Crystal  Space group  Case  Functional  q_Bader(O) for one atom 3.9 Å from the defect center [e]  q_Bader(O) for one atom 4.1 Å from the defect center [e]
ordered Hf₀.₅Zr₀.₅O₂  Pc  Y–Mg defect pair (Y(Zr)–Mg(Hf)), ferroelectric orthorhombic phase with alternating (001) planes of Hf and Zr, q = -1  DFT (r2SCAN)  -1.39  -1.34